Rh at a substitutional site (Rh_Ge) in Ge (at the measured lattice, charge +1) was studied in r2SCAN, where its average partial charge from Bader analysis of 4 germanium atoms 2.4 Å away from the defect center equals 0.12 e, its average partial charge from Bader analysis of 3 germanium atoms 3.9 Å away from the defect center equals -0.01 e and its average partial charge from Bader analysis of 8 germanium atoms 4.0 Å away from the defect center equals 0.00 e.